Relaxed structures from a DFT study of Ir on Ga's site in Ga2O3 (C2/m)

They can include metastable forms and reference structures, such as a clean host or a free molecule. Learned potentials proposed many of the starting structures, and made any amorphous part.

A periodic cell (Ga67IrO102), relaxed in DD-r2SCAN (26.5% exact exchange):
170
Lattice="-3.3153 -4.5262 -11.2031 -1.3831 -12.0698 5.6015 -10.7797 6.0349 -5.6015" pbc="T T T"
Ga -13.401 1.506 -15.155
O -12.946 -4.527 -13.397
O -12.951 -1.509 -13.395
O -12.947 1.508 -13.393
Ga -10.091 -3.022 -12.854
Ga -10.095 -0.009 -12.854
O -9.105 -4.528 -12.568
O -9.106 -1.515 -12.567
Ga -13.289 -6.036 -12.245
Ga -13.291 -3.019 -12.245
Ga -13.29 0 -12.242
O -11.418 -6.037 -11.566
O -5.336 -4.528 -11.559
O -11.419 -3.017 -11.564
O -11.42 -0.004 -11.561
O -13.458 -7.546 -10.85
O -13.458 -4.523 -10.854
O -7.381 -6.034 -10.84
O -7.376 -3.02 -10.843
O -13.458 -1.508 -10.848
Ga -11.59 -10.568 -10.171
Ga -11.589 -7.544 -10.161
Ga -5.507 -6.034 -10.161
Ga -11.587 -4.52 -10.174
Ga -5.499 -3.019 -10.163
Ga -11.587 -1.505 -10.167
Ga -11.586 1.51 -10.167
O -9.693 -7.544 -9.834
O -3.609 -6.036 -9.839
O -9.695 -4.522 -9.845
O -9.692 -1.507 -9.842
O -9.691 1.505 -9.84
Ga -8.708 -3.016 -9.556
Ga -8.705 -0.002 -9.554
Ga -8.713 -9.055 -9.547
Ga -8.713 -6.034 -9.549
O -11.933 -12.076 -9.015
O -11.951 -9.065 -9.03
O -5.852 -7.543 -9.011
O -11.951 -6.022 -9.031
O -5.84 -4.523 -9.012
O -11.934 -3.012 -9.017
O -5.84 -1.51 -9.012
O -11.932 0.003 -9.014
O -11.919 3.022 -9.015
O -8.25 -12.093 -7.793
O -8.241 -9.12 -7.794
O -8.242 -5.968 -7.796
O -8.25 -2.994 -7.795
O -8.252 0.009 -7.793
Ga -11.495 -9.071 -7.268
Ga -5.378 -7.544 -7.259
Ga -11.496 -6.015 -7.268
Ga -11.481 -3.008 -7.253
Ga -11.48 0.005 -7.251
Ga -5.39 -13.58 -7.25
Ga -5.392 -10.565 -7.248
Ga -5.392 -4.524 -7.248
Ga -5.391 -1.508 -7.249
Ga -11.48 3.019 -7.249
O -4.404 -12.073 -6.968
O -10.498 -10.57 -6.965
O -4.404 -9.056 -6.968
O -10.554 -7.543 -7.042
O -4.403 -6.031 -6.966
O -10.499 -4.516 -6.967
O -4.404 -3.015 -6.965
O -10.492 -1.502 -6.967
O -10.492 1.512 -6.965
O -10.49 4.525 -6.971
Ga -8.592 -13.594 -6.637
Ga -8.595 -10.599 -6.636
Ir -8.585 -7.544 -6.555
Ga -8.596 -4.488 -6.638
Ga -2.513 -3.018 -6.638
Ga -8.596 -1.494 -6.639
Ga -8.597 1.513 -6.639
O -6.716 -13.585 -5.957
O -12.806 -9.059 -5.958
O -12.806 -6.027 -5.957
O -6.718 -1.502 -5.959
O -6.721 1.51 -5.957
O -6.706 -10.577 -5.948
O -6.662 -7.543 -5.921
O -6.707 -4.51 -5.95
O -8.758 -12.082 -5.242
O -8.743 -9.113 -5.225
O -8.744 -5.974 -5.227
O -2.678 -4.525 -5.243
O -8.759 -3.005 -5.245
O -2.676 -1.507 -5.241
O -8.762 0.004 -5.245
O -8.762 3.015 -5.245
Ga -6.876 -12.075 -4.562
Ga -12.963 -7.543 -4.571
Ga -6.878 -3.011 -4.565
Ga -6.886 0.001 -4.563
Ga -6.889 3.014 -4.563
Ga -6.86 -9.069 -4.54
Ga -6.862 -6.018 -4.541
O -11.056 -7.543 -4.267
O -4.986 -15.089 -4.237
O -4.981 -12.074 -4.232
O -4.974 -9.056 -4.224
O -4.976 -6.031 -4.224
O -11.074 -4.521 -4.239
O -4.984 -3.013 -4.232
O -11.073 -1.507 -4.24
O -4.99 0 -4.235
O -11.076 1.51 -4.237
Ga -10.088 -3.013 -3.954
Ga -10.09 0.002 -3.954
Ga -10.089 3.017 -3.954
Ga -3.998 -13.583 -3.95
Ga -3.991 -10.568 -3.948
Ga -10.093 -9.057 -3.948
Ga -3.993 -7.543 -3.946
Ga -10.094 -6.029 -3.949
Ga -3.996 -4.519 -3.945
Ga -4 -1.505 -3.948
O -7.22 -10.571 -3.401
O -7.232 -7.544 -3.41
O -7.221 -4.515 -3.403
O -7.227 -1.508 -3.413
O -7.232 1.506 -3.412
O -3.547 -13.58 -2.187
O -3.548 -10.562 -2.184
O -9.637 -9.05 -2.19
O -3.548 -7.542 -2.183
O -9.636 -6.036 -2.191
O -3.548 -4.523 -2.182
O -9.633 -3.019 -2.193
O -3.548 -1.51 -2.185
O -3.55 1.5 -2.188
Ga -6.776 -1.51 -1.65
Ga -6.772 -10.563 -1.639
Ga -6.778 -7.543 -1.647
Ga -6.772 -4.523 -1.641
O -5.787 -12.071 -1.357
O -5.79 -9.051 -1.363
O -5.79 -6.035 -1.365
O -11.871 -4.528 -1.365
O -5.788 -3.015 -1.358
Ga -3.895 -12.071 -1.034
Ga -3.895 -9.051 -1.035
Ga -9.98 -7.543 -1.037
Ga -3.896 -6.033 -1.033
Ga -9.976 -4.525 -1.039
Ga -3.896 -3.016 -1.031
Ga -3.895 -0.005 -1.034
O -2.024 -9.047 -0.356
O -8.106 -7.546 -0.359
O -2.024 -6.032 -0.355
O -8.105 -4.528 -0.36
O -2.024 -3.016 -0.353
O -4.064 -10.558 0.362
O -4.064 -7.542 0.361
O -10.148 -6.042 0.352
O -4.067 -4.526 0.364
Ga -2.19 -10.559 1.038
Ga -2.19 -7.544 1.041
Ga -2.194 -4.528 1.042
O -6.378 -9.055 1.364
O -6.381 -6.04 1.36
Ga -5.393 -7.546 1.649
Ga -5.39 -10.561 1.652
O -2.521 -12.073 2.188
O -2.53 -9.053 2.191
O -2.528 -6.038 2.192
Ga -2.079 -12.07 3.953

A periodic cell (Ga67IrO102, charge +2, net moment 2 μB), relaxed in r2SCAN:
170
Lattice="-3.3555 -4.5596 -11.2827 -1.3864 -12.1589 5.6413 -10.8701 6.0794 -5.6413" pbc="T T T"
Ga -13.529 1.517 -15.259
O -13.057 -4.558 -13.482
O -13.062 -1.517 -13.487
O -13.049 1.525 -13.488
Ga -10.181 -0.018 -12.95
Ga -10.177 -3.045 -12.944
O -9.179 -1.526 -12.659
O -9.189 -4.565 -12.645
Ga -13.415 -6.074 -12.325
Ga -13.392 -3.039 -12.328
Ga -13.391 0.004 -12.331
O -11.516 -6.081 -11.627
O -5.394 -4.568 -11.639
O -11.509 -3.042 -11.635
O -11.509 0.004 -11.641
O -13.585 -7.599 -10.917
O -7.444 -6.088 -10.941
O -13.57 -4.562 -10.922
O -7.445 -3.048 -10.929
O -13.563 -1.518 -10.929
Ga -5.554 -6.082 -10.255
Ga -11.685 -10.644 -10.243
Ga -11.704 -7.596 -10.248
Ga -11.684 -4.551 -10.24
Ga -5.567 -3.056 -10.229
Ga -11.677 -1.519 -10.233
Ga -11.686 1.515 -10.231
O -9.787 -7.599 -9.862
O -3.654 -6.084 -9.899
O -9.77 -4.557 -9.879
O -9.769 -1.518 -9.904
O -9.764 1.522 -9.925
Ga -8.79 -9.119 -9.686
Ga -8.79 -6.079 -9.686
Ga -8.772 -3.031 -9.621
Ga -8.783 -0.001 -9.608
O -12.032 -12.156 -9.081
O -12.029 -9.112 -9.078
O -5.953 -7.602 -9.091
O -12.032 -6.083 -9.076
O -5.944 -4.582 -9.071
O -12.037 -3.039 -9.077
O -5.926 -1.536 -9.072
O -12.031 0.002 -9.076
O -12.019 3.041 -9.08
O -8.306 -12.174 -7.851
O -8.382 -9.112 -7.838
O -8.384 -6.083 -7.837
O -8.307 -3.022 -7.843
O -8.305 0.015 -7.842
Ga -5.37 -7.599 -7.369
Ga -5.446 -13.677 -7.303
Ga -5.441 -10.64 -7.308
Ga -11.622 -9.171 -7.313
Ga -11.625 -6.025 -7.311
Ga -5.447 -4.561 -7.306
Ga -11.579 -3.019 -7.303
Ga -5.456 -1.526 -7.299
Ga -11.567 0.009 -7.301
Ga -11.565 3.045 -7.302
O -4.457 -12.155 -7.01
O -10.573 -10.643 -7.024
O -4.447 -9.121 -7.003
O -10.573 -7.598 -7.012
O -4.447 -6.075 -7.005
O -10.58 -4.551 -7.018
O -4.462 -3.045 -7.011
O -10.574 -1.512 -7.012
O -10.57 1.528 -7.018
O -10.569 4.566 -7.03
Ga -8.659 -13.71 -6.696
Ga -8.679 -10.727 -6.664
Ga -8.687 -4.47 -6.659
Ga -2.552 -3.038 -6.69
Ga -8.669 -1.489 -6.684
Ga -8.666 1.529 -6.679
Ir -8.681 -7.598 -6.641
O -6.815 -7.597 -6.083
O -6.782 -13.678 -5.996
O -6.792 -10.604 -6.002
O -12.905 -9.109 -5.998
O -12.91 -6.089 -5.997
O -6.796 -4.593 -5.999
O -6.787 -1.525 -5.99
O -6.783 1.524 -5.991
O -8.831 -12.161 -5.277
O -8.852 -9.12 -5.315
O -8.855 -6.075 -5.314
O -2.697 -4.555 -5.288
O -8.84 -3.036 -5.269
O -2.712 -1.523 -5.285
O -8.837 0.007 -5.278
O -8.83 3.048 -5.286
Ga -6.945 -12.191 -4.581
Ga -13.092 -7.596 -4.588
Ga -6.948 -3.012 -4.581
Ga -6.952 0.01 -4.583
Ga -6.939 3.039 -4.592
Ga -6.9 -9.177 -4.545
Ga -6.902 -6.027 -4.547
O -5.048 -15.208 -4.261
O -5.044 -12.157 -4.264
O -5.019 -9.121 -4.278
O -11.151 -7.594 -4.318
O -5.02 -6.088 -4.281
O -11.159 -4.55 -4.28
O -5.045 -3.049 -4.264
O -11.173 -1.508 -4.258
O -5.043 -0.002 -4.267
O -11.169 1.528 -4.254
Ga -4.057 -13.685 -3.976
Ga -4.029 -10.651 -3.977
Ga -4.014 -7.604 -3.98
Ga -4.029 -4.557 -3.988
Ga -10.183 -3.023 -3.961
Ga -4.054 -1.522 -3.987
Ga -10.172 0.008 -3.972
Ga -10.16 3.041 -3.981
Ga -10.203 -9.115 -3.946
Ga -10.209 -6.07 -3.945
O -7.286 -7.6 -3.49
O -7.32 -10.656 -3.431
O -7.319 -4.546 -3.43
O -7.307 -1.512 -3.426
O -7.301 1.527 -3.43
O -3.577 -13.681 -2.205
O -3.565 -10.648 -2.205
O -9.682 -9.106 -2.205
O -3.567 -7.607 -2.209
O -9.685 -6.075 -2.202
O -3.571 -4.568 -2.216
O -9.701 -3.036 -2.194
O -3.569 -1.526 -2.218
O -3.562 1.507 -2.215
Ga -6.838 -7.602 -1.681
Ga -6.835 -4.555 -1.653
Ga -6.832 -1.519 -1.659
Ga -6.838 -10.646 -1.649
O -5.847 -12.165 -1.38
O -5.842 -9.12 -1.41
O -5.844 -6.082 -1.4
O -11.965 -4.557 -1.379
O -5.84 -3.041 -1.358
Ga -3.928 -9.125 -1.051
Ga -3.925 -6.089 -1.063
Ga -3.918 -3.045 -1.075
Ga -3.922 -0.008 -1.064
Ga -3.942 -12.164 -1.048
Ga -10.053 -7.593 -1.031
Ga -10.062 -4.553 -1.037
O -2.039 -9.121 -0.356
O -8.159 -7.592 -0.365
O -2.037 -6.076 -0.358
O -2.036 -3.042 -0.363
O -8.164 -4.556 -0.346
O -4.095 -7.598 0.347
O -4.092 -4.56 0.338
O -4.095 -10.644 0.351
O -10.22 -6.075 0.361
Ga -2.21 -7.593 1.049
Ga -2.198 -4.565 1.026
Ga -2.214 -10.627 1.052
O -6.417 -9.123 1.365
O -6.413 -6.081 1.39
Ga -5.431 -10.646 1.656
Ga -5.421 -7.611 1.654
O -2.539 -12.155 2.202
O -2.56 -9.113 2.206
O -2.586 -6.064 2.21
Ga -2.089 -12.155 3.982

A periodic cell (Ga67IrO102, charge +1, net moment 1 μB), relaxed in r2SCAN:
170
Lattice="-3.3555 -4.5596 -11.2827 -1.3864 -12.1589 5.6413 -10.8701 6.0794 -5.6413" pbc="T T T"
Ga -13.527 1.518 -15.259
O -13.058 -4.558 -13.486
O -13.062 -1.518 -13.487
O -13.054 1.522 -13.487
Ga -10.182 -3.045 -12.946
Ga -10.185 -0.015 -12.948
O -9.191 -4.564 -12.654
O -9.186 -1.528 -12.66
Ga -13.412 -6.077 -12.33
Ga -13.403 -3.039 -12.33
Ga -13.402 0.002 -12.329
O -11.519 -6.081 -11.637
O -5.393 -4.565 -11.638
O -11.516 -3.041 -11.64
O -11.516 0.001 -11.641
O -13.581 -7.6 -10.923
O -7.449 -6.083 -10.928
O -13.573 -4.56 -10.926
O -7.446 -3.044 -10.927
O -13.57 -1.518 -10.927
Ga -11.688 -10.645 -10.242
Ga -11.697 -7.598 -10.244
Ga -5.559 -6.079 -10.241
Ga -11.686 -4.553 -10.242
Ga -5.561 -3.047 -10.232
Ga -11.683 -1.518 -10.235
Ga -11.687 1.517 -10.234
O -9.786 -7.601 -9.88
O -3.652 -6.081 -9.903
O -9.776 -4.556 -9.897
O -9.775 -1.517 -9.908
O -9.771 1.519 -9.916
Ga -8.793 -9.122 -9.646
Ga -8.792 -6.079 -9.648
Ga -8.781 -3.034 -9.624
Ga -8.782 -0.002 -9.616
O -12.039 -12.161 -9.079
O -12.042 -9.12 -9.084
O -5.934 -7.6 -9.08
O -12.042 -6.078 -9.083
O -5.924 -4.567 -9.073
O -12.041 -3.037 -9.079
O -5.916 -1.526 -9.076
O -12.038 0.002 -9.077
O -12.025 3.042 -9.079
O -8.308 -12.178 -7.853
O -8.331 -9.146 -7.848
O -8.336 -6.054 -7.846
O -8.31 -3.02 -7.85
O -8.311 0.011 -7.846
Ga -5.443 -13.679 -7.304
Ga -5.442 -10.641 -7.304
Ga -11.604 -9.159 -7.316
Ga -5.41 -7.599 -7.332
Ga -11.606 -6.039 -7.314
Ga -5.444 -4.557 -7.304
Ga -11.577 -3.024 -7.305
Ga -5.448 -1.521 -7.303
Ga -11.573 0.007 -7.303
Ga -11.573 3.043 -7.301
O -4.451 -12.159 -7.014
O -10.577 -10.648 -7.021
O -4.452 -9.12 -7.006
O -10.601 -7.6 -7.039
O -4.451 -6.077 -7.007
O -10.58 -4.55 -7.019
O -4.454 -3.039 -7.014
O -10.577 -1.512 -7.016
O -10.577 1.525 -7.018
O -10.575 4.562 -7.026
Ga -8.663 -13.7 -6.692
Ga -8.668 -10.698 -6.684
Ga -8.673 -4.498 -6.679
Ga -2.546 -3.038 -6.688
Ga -8.669 -1.498 -6.687
Ga -8.669 1.525 -6.682
Ir -8.686 -7.597 -6.624
O -6.778 -13.682 -5.998
O -6.778 -10.634 -5.994
O -12.906 -9.116 -5.999
O -6.782 -7.596 -6.009
O -12.908 -6.082 -5.998
O -6.78 -4.563 -5.994
O -6.782 -1.518 -5.996
O -6.782 1.522 -5.995
O -8.832 -12.163 -5.283
O -8.837 -9.145 -5.293
O -8.839 -6.048 -5.29
O -2.701 -4.556 -5.285
O -8.837 -3.033 -5.28
O -2.707 -1.52 -5.282
O -8.837 0.005 -5.282
O -8.835 3.043 -5.284
Ga -6.94 -12.174 -4.591
Ga -6.91 -9.153 -4.561
Ga -13.08 -7.597 -4.593
Ga -6.912 -6.047 -4.563
Ga -6.942 -3.025 -4.592
Ga -6.948 0.004 -4.59
Ga -6.944 3.037 -4.593
O -5.039 -15.203 -4.263
O -5.035 -12.159 -4.262
O -5.019 -9.12 -4.265
O -11.148 -7.596 -4.307
O -5.02 -6.082 -4.266
O -11.161 -4.551 -4.273
O -5.036 -3.043 -4.262
O -11.167 -1.513 -4.264
O -5.038 -0.002 -4.266
O -11.168 1.524 -4.259
Ga -4.047 -13.683 -3.976
Ga -4.029 -10.647 -3.975
Ga -10.191 -9.12 -3.957
Ga -4.021 -7.601 -3.974
Ga -10.193 -6.07 -3.956
Ga -4.031 -4.556 -3.978
Ga -10.174 -3.029 -3.972
Ga -4.045 -1.52 -3.98
Ga -10.173 0.005 -3.976
Ga -10.167 3.041 -3.979
O -7.293 -7.6 -3.458
O -7.307 -10.649 -3.431
O -7.306 -4.55 -3.431
O -7.302 -1.517 -3.434
O -7.301 1.521 -3.434
O -3.572 -13.68 -2.204
O -3.566 -10.643 -2.202
O -9.694 -9.112 -2.203
O -3.566 -7.602 -2.202
O -9.695 -6.078 -2.202
O -3.57 -4.562 -2.206
O -9.701 -3.039 -2.202
O -3.569 -1.524 -2.208
O -3.566 1.509 -2.21
Ga -6.833 -10.642 -1.653
Ga -6.834 -7.6 -1.67
Ga -6.832 -4.557 -1.656
Ga -6.831 -1.521 -1.663
O -5.84 -12.161 -1.376
O -5.838 -9.119 -1.391
O -5.84 -6.08 -1.387
O -11.965 -4.56 -1.377
O -5.838 -3.04 -1.364
Ga -3.926 -6.083 -1.051
Ga -3.924 -3.042 -1.055
Ga -3.925 -0.006 -1.053
Ga -3.934 -12.161 -1.045
Ga -3.926 -9.121 -1.047
Ga -10.056 -7.596 -1.036
Ga -10.059 -4.555 -1.042
O -2.038 -9.119 -0.356
O -8.164 -7.597 -0.361
O -2.038 -6.076 -0.356
O -8.166 -4.559 -0.353
O -2.038 -3.04 -0.356
O -4.094 -10.641 0.356
O -4.094 -7.599 0.354
O -10.223 -6.08 0.358
O -4.096 -4.56 0.353
Ga -2.209 -10.632 1.05
Ga -2.207 -7.596 1.049
Ga -2.204 -4.562 1.041
O -6.421 -9.124 1.37
O -6.421 -6.085 1.378
Ga -5.43 -10.643 1.661
Ga -5.428 -7.608 1.656
O -2.541 -12.158 2.203
O -2.557 -9.116 2.206
O -2.568 -6.074 2.209
Ga -2.09 -12.157 3.982

A periodic cell (Ga67IrO102), relaxed in r2SCAN:
170
Lattice="-3.3555 -4.5596 -11.2827 -1.3864 -12.1589 5.6413 -10.8701 6.0794 -5.6413" pbc="T T T"
Ga -13.524 1.517 -15.26
O -13.055 -4.561 -13.492
O -13.06 -1.521 -13.489
O -13.056 1.518 -13.487
Ga -10.186 -3.044 -12.948
Ga -10.19 -0.009 -12.948
O -9.192 -4.562 -12.659
O -9.193 -1.526 -12.659
Ga -13.408 -6.081 -12.333
Ga -13.411 -3.041 -12.333
Ga -13.41 0 -12.33
O -11.521 -6.082 -11.646
O -5.392 -4.561 -11.638
O -11.522 -3.039 -11.644
O -11.523 -0.004 -11.641
O -13.577 -7.602 -10.93
O -7.453 -6.078 -10.918
O -13.577 -4.557 -10.933
O -7.448 -3.043 -10.923
O -13.576 -1.519 -10.928
Ga -11.693 -10.646 -10.242
Ga -11.692 -7.6 -10.232
Ga -5.562 -6.078 -10.233
Ga -11.69 -4.553 -10.246
Ga -5.554 -3.041 -10.234
Ga -11.689 -1.516 -10.238
Ga -11.688 1.521 -10.238
O -9.78 -7.6 -9.902
O -3.65 -6.081 -9.907
O -9.782 -4.555 -9.912
O -9.78 -1.518 -9.91
O -9.778 1.517 -9.908
Ga -8.793 -9.122 -9.61
Ga -8.793 -6.079 -9.612
Ga -8.788 -3.038 -9.622
Ga -8.785 -0.002 -9.62
O -12.047 -12.165 -9.079
O -12.065 -9.132 -9.094
O -5.919 -7.599 -9.077
O -12.064 -6.066 -9.096
O -5.906 -4.557 -9.076
O -12.047 -3.034 -9.082
O -5.905 -1.521 -9.077
O -12.045 0.004 -9.079
O -12.032 3.044 -9.08
O -8.314 -3.015 -7.851
O -8.314 -12.183 -7.848
O -8.3 -9.188 -7.847
O -8.302 -6.011 -7.848
O -8.316 0.009 -7.848
Ga -5.441 -13.681 -7.304
Ga -5.444 -10.643 -7.302
Ga -11.592 -9.139 -7.322
Ga -5.433 -7.599 -7.314
Ga -11.593 -6.059 -7.322
Ga -5.443 -4.557 -7.302
Ga -11.58 -3.03 -7.308
Ga -5.441 -1.519 -7.303
Ga -11.579 0.005 -7.305
Ga -11.578 3.041 -7.303
O -10.642 -7.599 -7.098
O -4.447 -12.162 -7.02
O -10.587 -10.649 -7.017
O -4.449 -9.122 -7.02
O -4.448 -6.077 -7.018
O -10.589 -4.548 -7.019
O -4.447 -3.037 -7.017
O -10.583 -1.512 -7.02
O -10.583 1.523 -7.017
O -10.58 4.559 -7.023
Ga -8.667 -13.695 -6.685
Ga -8.67 -10.68 -6.684
Ga -8.671 -4.518 -6.686
Ga -2.541 -3.041 -6.687
Ga -8.671 -1.504 -6.688
Ga -8.672 1.524 -6.687
Ir -8.659 -7.599 -6.603
O -6.775 -13.686 -5.997
O -6.763 -10.658 -5.987
O -12.912 -9.126 -5.999
O -6.726 -7.599 -5.96
O -12.911 -6.072 -5.998
O -6.765 -4.541 -5.989
O -6.777 -1.512 -5.999
O -6.78 1.521 -5.997
O -8.833 -12.172 -5.281
O -8.815 -9.18 -5.267
O -8.816 -6.017 -5.268
O -2.706 -4.559 -5.282
O -8.834 -3.026 -5.284
O -2.704 -1.518 -5.281
O -8.837 0.004 -5.285
O -8.838 3.038 -5.285
Ga -6.933 -12.165 -4.594
Ga -6.918 -9.137 -4.569
Ga -13.069 -7.599 -4.602
Ga -6.92 -6.062 -4.57
Ga -6.936 -3.033 -4.596
Ga -6.944 0.001 -4.594
Ga -6.948 3.036 -4.594
O -5.03 -15.2 -4.265
O -5.024 -12.163 -4.259
O -5.017 -9.122 -4.252
O -11.147 -7.599 -4.297
O -5.019 -6.076 -4.252
O -11.164 -4.555 -4.268
O -5.027 -3.035 -4.26
O -11.164 -1.518 -4.269
O -5.034 0 -4.263
O -11.167 1.521 -4.265
Ga -4.033 -13.684 -3.975
Ga -4.027 -10.646 -3.974
Ga -10.176 -9.123 -3.975
Ga -4.028 -7.599 -3.971
Ga -10.176 -6.074 -3.976
Ga -4.031 -4.552 -3.97
Ga -10.171 -3.036 -3.98
Ga -4.036 -1.515 -3.973
Ga -10.174 0.002 -3.98
Ga -10.172 3.039 -3.98
O -7.29 -10.65 -3.425
O -7.301 -7.599 -3.434
O -7.291 -4.548 -3.428
O -7.296 -1.518 -3.438
O -7.301 1.517 -3.437
O -3.568 -13.68 -2.201
O -3.569 -10.639 -2.198
O -9.705 -9.117 -2.206
O -3.569 -7.597 -2.197
O -9.703 -6.081 -2.207
O -3.569 -4.556 -2.197
O -9.701 -3.041 -2.209
O -3.569 -1.521 -2.2
O -3.571 1.511 -2.203
Ga -6.826 -10.641 -1.652
Ga -6.832 -7.599 -1.66
Ga -6.827 -4.556 -1.654
Ga -6.83 -1.521 -1.665
O -5.833 -12.16 -1.369
O -5.837 -9.117 -1.375
O -5.837 -6.079 -1.376
O -11.964 -4.562 -1.377
O -5.835 -3.037 -1.37
Ga -3.926 -12.16 -1.043
Ga -3.927 -9.118 -1.043
Ga -10.059 -7.599 -1.046
Ga -3.928 -6.078 -1.041
Ga -10.055 -4.559 -1.048
Ga -3.928 -3.039 -1.038
Ga -3.927 -0.005 -1.042
O -2.04 -9.114 -0.356
O -8.168 -7.602 -0.359
O -2.04 -6.077 -0.355
O -8.167 -4.561 -0.36
O -2.039 -3.038 -0.353
O -4.095 -10.636 0.362
O -4.096 -7.598 0.362
O -10.226 -6.087 0.351
O -4.099 -4.56 0.365
Ga -2.205 -10.638 1.047
Ga -2.205 -7.6 1.049
Ga -2.209 -4.562 1.05
O -6.425 -9.122 1.375
O -6.428 -6.085 1.373
Ga -5.429 -10.639 1.667
Ga -5.433 -7.602 1.663
O -2.546 -12.162 2.203
O -2.555 -9.121 2.207
O -2.554 -6.083 2.207
Ga -2.09 -12.159 3.979
